Computed values

| Crystal | Space group | Case | Theory | Remark | Result |
|---|---|---|---|---|---|
| *Si3H8 decomposition to *SiH3SiH2 + *SiH3 over the Si-terminated (10-12) facet of NbSi2 already covered by 6.5 Br adatoms per nm² | - | cell cross-section 1.53 nm^2 | harmonic transition-state theory on r2SCAN+rVV10//rev-vdW-DF2 | the same calculation in rev-vdW-DF2 missed its lab check on clean surfaces' barriers; the surface itself rearranges; the layer rearranges into a higher form than its reference, and a lower one may exist; an adsorbed state may be short-lived; only an estimate, as no saddle converged | 300 °C reverse rate constant per site at unit coverages, log10(k/s⁻¹) -11.6 |
| HfZrO4 | Pc, no. 7 | Ag_Hf defect, polar orthorhombic phase, Hf and Zr in alternate (001) planes, charge -2, spin 1/2, about C1 symmetry, nucleus: O with 1 Hf at 2.12 Å, 2 Zr at 2.14 to 2.21 Å and 1 Ag at 2.28 Å, 2.28 Å from the atom with the most spin | PBEsol on HSE06 geometries | - | ¹⁷O isotropic hyperfine coupling constant -33.0 MHz; anisotropic ¹⁷O hyperfine coupling constant b (A∥ = a + 2b) -16.4 MHz; quadrupolar coupling constant χ of oxygen-17 -1.17 MHz; integrated spin magnetization in the atom's Voronoi volume 0.104 electrons |